With r2SCAN, we obtain for gamma-TeO<sub>2</sub> a density of 5.57 g/cm³, an energy above competing phases of -64 meV/atom and a cohesive energy of 3.71 eV/atom. In experiments on TeO2 (P41212), the cohesive energy is 3.57 eV per atom (heats of formation). In experiments on TeO2 (α (paratellurite), P41212), the density is 6 g/cm³ (single crystal).
With HSE06, we obtain for O3 Sb2 (Fd-3m, No. 227) a calculated band gap of 4.3 eV. Measurements on it find a band gap of 4.2 eV (senarmontite).
With r2SCAN, we obtain for Pd14 Y5 (P-1, No. 2) a net magnetic moment of 0.0 μB per atom.
Calculations on Co3Si5 (R-3m) with r2SCAN yield a volume of 12 Å³ per atom.
Calculations on Ni13 Pt3 Sc6 Si7 (R3m, No. 160) with r2SCAN (remark: the magnetic order is undecided) yield a net magnetic moment of 0.0 μB per atom.
With PBEsol, we obtain for Rb3Nb8O12 (I4/mmm) a formation energy of -2.2 eV per atom.
Calculations on O5 Ta1 U1 (Pbcm, No. 57) with r2SCAN+U yield an overpotential of oxygen evolution of 0.86 V, a free energy of the step from OH to O of 1.28 eV, a free energy of adsorbed OH of 1.01 eV and a distance from 1.6 eV of the free energy of the step from OH to O of 0.32 eV.
With r2SCAN, we obtain for Lu4 N4 Zr1 (C2/m, No. 12) a bulk modulus of 161 GPa.